First-principles data

vdW-DF3-opt2 run on ZrSe2 in C2/m finished: volume = 21 Å³/atom